Calculated properties

CeNi2Ge2 [I4/mmm]
functional: PBE
density of states within about 0.4 eV of the Fermi level: 1.550 states/eV per atom